{"compound": "the reaction C2* → 2 C* on Al/Sc-terminated Al3Sc(111)", "method": "rev-vdW-DF2", "remark": "this method missed its lab check; the surface itself rearranges", "barrier height from the adsorbed reactant to the transition state [eV]": 1.31}
{"compound": "Mg_Si in free-standing monolayer MoSi2N4", "method": "r²SCAN+rVV10", "remark": "an unsure charge correction; such values missed their lab check", "E(−1/−2) - E_VBM [eV]": 1.17, "E_CBM - E(−1/−2) [eV]": 0.74, "(-1/-2) charge transition level relative to the vacuum level [eV]": -4.30}
{"compound": "gaseous SiEt(NMe2)", "system": "name: (dimethylamido)(ethyl)silicon", "method": "CCSD(T)//ωB97X-D3(BJ)", "remark": "not checked against measurements; more diffuse functions might bind the anion more; the ion is at best metastable", "EA_adiab [eV]": -0.08, "vertical electron detachment energy of the anion [eV]": 0.24}
{"compound": "gas-phase dissociative electron attachment e⁻ + AlCl2(OPh) → AlCl2 + OPh⁻", "method": "ωB97M-V//ωB97X-D3(BJ)", "remark": "not checked against measurements", "thermodynamic energy threshold E_thr at 0 K [eV]": 1.94}
{"compound": "gas-phase bond cleavage in C5F12⁺ yielding neutral F and a rearranged isomer of CF3CF2CFCF2CF3⁺", "system": "parent molecule: perfluoropentane", "method": "ωB97M-V//ωB97X-D3(BJ)", "remark": "not checked against measurements", "D(0 K) [eV]": 2.26}
{"compound": "gaseous SnF2", "system": "name: tin difluoride", "method": "ωB97M-V without VV10//ωB97X-D3(BJ)", "dipole moment μ [D]": 3.76}
{"compound": "Pb2ZrTiO6", "space_group": "R3m", "system": "P_O, Wyckoff 9b, neighbors Zr ×1, Ti ×1, Pb ×1, avg. distance 2.19 Å", "method": "HSE06", "nearest-neighbor P-O distance (charge state +5) [Å]": 1.56, "off-centre displacement of the P atom at charge +5 [Å]": 1.97, "nearest-neighbor P-O distance (charge state +3) [Å]": 1.61, "off-centre displacement of the P atom at charge +3 [Å]": 1.07, "nearest-neighbor P-Ti distance (charge state -1) [Å]": 2.33, "off-centre displacement of the P atom at charge -1 [Å]": 0.26}
{"compound": "gaseous Hf(NEtMe)4", "system": "name: tetrakis(ethylmethylamido)hafnium (TEMAH)", "method": "ωB97X-D3(BJ)", "minimum center–ligand bond length r(Hf–N) [Å]": 2.045, "maximum Hf–N distance (central atom to ligand) [Å]": 2.061, "minimum N-Hf-N angle [degrees]": 107, "maximum bond angle θ(N-Hf-N) [degrees]": 115}